crystal; symmetry; theory; result; measured
orthorhombic Cd2MgSe3; Cmc21; HSE06 hybrid DFT; calculated E_g (direct) 2.28 eV; -
monoclinic Ni2La2O5; C2/c; r2SCAN+U; "calculated E_g (direct) 2.44 eV; calculated band gap with SOC 2.28 eV"; -
Li3NbS4; P-43m; HSE06 hybrid DFT; "calculated E_g (direct) 4.13 eV; calculated band gap with SOC 3.83 eV; calculated density 1.79 g/cm³; decomposition energy (negative if stable) 31 meV/atom"; Li3NbS4 (rock salt): density = 2.92 g/cm³ (powder, mechanochemically prepared, may contain amorphous phase, gas pycnometry)
tetragonal BeCu2GeTe4; I-42m; HSE06 hybrid DFT; calculated E_g (direct) 0.33 eV; -